Calculated properties

We ran r2SCAN on Ag2CuS4Ta (Pmn21) (at 300 K) and found that its lattice contribution to the thermal conductivity along a within one grain of size 100 nm is 0.53 W/m·K, its lattice thermal conductivity along the b axis within a single 100 nm grain is 0.34 W/m·K and its lattice thermal conductivity along the c axis within a single 100 nm grain is 0.55 W/m·K. When Mn3O8P2 (P21/c) (at 300 K) is calculated with r²SCAN+U, the lattice contribution to the thermal conductivity along a within one grain of size 100 nm is 1.4 W/m·K, the lattice thermal conductivity along the b axis within a single 100 nm grain is 2.0 W/m·K and the lattice thermal conductivity along the c axis within a single 100 nm grain is 1.2 W/m·K. When IrS2 (Pnma) (at 600 K) is calculated with r2SCAN, the lattice contribution to the thermal conductivity along a within one grain of size 100 nm is 3.3 W/m·K, the lattice thermal conductivity along the b axis within a single 100 nm grain is 14 W/m·K and the lattice thermal conductivity along the c axis within a single 100 nm grain is 4.2 W/m·K. When AlNi2SbTi2 (I-42d) (at 300 K) is calculated with r2SCAN, the lattice contribution to the thermal conductivity along a within one grain of size 100 nm is 7.1 W/m·K, the lattice thermal conductivity along the b axis within a single 100 nm grain is 7.1 W/m·K and the lattice thermal conductivity along the c axis within a single 100 nm grain is 6.2 W/m·K. When Al2Se4Zn (I-4) (at 300 K) is calculated with r2SCAN, the lattice contribution to the thermal conductivity along a within one grain of size 100 nm is 4.2 W/m·K, the lattice thermal conductivity along the b axis within a single 100 nm grain is 4.2 W/m·K and the lattice thermal conductivity along the c axis within a single 100 nm grain is 4.8 W/m·K. When CoCs2O3 (Cmce) (at 300 K) is calculated with r²SCAN+U, the lattice contribution to the thermal conductivity along a within one grain of size 100 nm is 1.4 W/m·K, the lattice thermal conductivity along the b axis within a single 100 nm grain is 0.53 W/m·K and the lattice thermal conductivity along the c axis within a single 100 nm grain is 0.61 W/m·K. When FK5La4O16Si4 (I-4) (at 600 K) is calculated with r2SCAN, the lattice contribution to the thermal conductivity along a within one grain of size 100 nm is 1.1 W/m·K, the lattice thermal conductivity along the b axis within a single 100 nm grain is 1.1 W/m·K and the lattice thermal conductivity along the c axis within a single 100 nm grain is 1.2 W/m·K. When Ba3SSe2 (Immm) (at 600 K) is calculated with r²SCAN+rVV10, the lattice contribution to the thermal conductivity along a within one grain of size 100 nm is 1.9 W/m·K, the lattice thermal conductivity along the b axis within a single 100 nm grain is 1.9 W/m·K and the lattice thermal conductivity along the c axis within a single 100 nm grain is 1.7 W/m·K. We ran r²SCAN+U on double perovskite CoMnO6Y2 (at 600 K) and found that its lattice contribution to the thermal conductivity along a within one grain of size 100 nm is 2.7 W/m·K, its lattice thermal conductivity along the b axis within a single 100 nm grain is 2.8 W/m·K and its lattice thermal conductivity along the c axis within a single 100 nm grain is 2.8 W/m·K. When B2CoO4 (C2/c) (at 300 K) is calculated with r²SCAN+U, the lattice contribution to the thermal conductivity along a within one grain of size 100 nm is 7.2 W/m·K, the lattice thermal conductivity along the b axis within a single 100 nm grain is 9.0 W/m·K and the lattice thermal conductivity along the c axis within a single 100 nm grain is 13 W/m·K. When Mg2FeO4 (Cmmm) (at 600 K) is calculated with r²SCAN+U, the lattice contribution to the thermal conductivity along a within one grain of size 100 nm is 5.4 W/m·K, the lattice thermal conductivity along the b axis within a single 100 nm grain is 5.4 W/m·K and the lattice thermal conductivity along the c axis within a single 100 nm grain is 16 W/m·K. When O2ScTeY (P21/m) (at 600 K) is calculated with r2SCAN, the lattice contribution to the thermal conductivity along a within one grain of size 100 nm is 1.6 W/m·K, the lattice thermal conductivity along the b axis within a single 100 nm grain is 3.6 W/m·K and the lattice thermal conductivity along the c axis within a single 100 nm grain is 2.5 W/m·K. When FO2Ru (Pnna) (at 600 K) is calculated with r2SCAN, the lattice contribution to the thermal conductivity along a within one grain of size 100 nm is 5.8 W/m·K, the lattice thermal conductivity along the b axis within a single 100 nm grain is 2.5 W/m·K and the lattice thermal conductivity along the c axis within a single 100 nm grain is 2.7 W/m·K. We ran r²SCAN+rVV10 on Sr2MnAs2 (Ibam) (at 600 K) and found that its lattice contribution to the thermal conductivity along a within one grain of size 100 nm is 1.1 W/m·K, its lattice thermal conductivity along the b axis within a single 100 nm grain is 0.93 W/m·K and its lattice thermal conductivity along the c axis within a single 100 nm grain is 1.6 W/m·K. When Cs2H4Mg (I4/mmm) (at 300 K) is calculated with r2SCAN, the lattice contribution to the thermal conductivity along a within one grain of size 100 nm is 4.2 W/m·K, the lattice thermal conductivity along the b axis within a single 100 nm grain is 4.2 W/m·K and the lattice thermal conductivity along the c axis within a single 100 nm grain is 1.2 W/m·K. We ran r2SCAN on La2MgS5Zn (Cmc21) (at 600 K) and found that its lattice contribution to the thermal conductivity along a within one grain of size 100 nm is 1.5 W/m·K, its lattice thermal conductivity along the b axis within a single 100 nm grain is 0.95 W/m·K and its lattice thermal conductivity along the c axis within a single 100 nm grain is 0.89 W/m·K.